First-principles data

RPBE predicts that a threefold-coordinated Ga atom with one dangling bond and three N neighbours, near the interface between SiO2 and the polar faces of Al0.25Ga0.75N (0.6 Å into the Al0.25Ga0.75N from interface 1, the metal face, (0001), of Al0.25Ga0.75N against SiO2, total charge 0, reaction: among the atoms of Ga• + HCl, a step that breaks Ga-Cl, Ga-H, Ga-O and Cl-H and forms Al-Cl and O-H) (remark: one path at one site in one model; may include a change elsewhere in the stack; not checked against measurements) has a ΔEIS vs. DB⁰ + HCl(g) of 0.76 eV and an energy of the reaction-path end point relative to the neutral dangling bond and HCl at infinite separation of -0.32 eV.

RPBE gives a Ge dangling bond with two Ge and one Si back-bond near the SiO2/Si0.25Ge0.75(001) interface, the Si0.25Ge0.75 relaxed (0.5 Å into the Si0.25Ge0.75 from interface 2, total charge 0, reaction: Ge• + HCl → Ge-Cl + H) (remark: one path at one site in one model; the released atom ends up bonded, not free; the reactants have a lower arrangement; not checked against measurements) a ΔEIS vs. DB⁰ + HCl(g) of 1.46 eV.